Compound  Symmetry  Functional  Result
hexagonal Pb7Br2F12  P-6  r2SCAN shifted to the HSE06 gap + SOC  index of refraction at 589 nm for light polarized perpendicular to the c-axis 2.06; refractive index along the c axis at 589 nm 2.10
orthorhombic CsBa(BH4)3  P21212  r2SCAN shifted to the HSE06 gap  real part of the refractive index for E ∥ a at 589 nm 1.62; n_b(589 nm) 1.62; refractive index along the c axis at 589 nm 1.63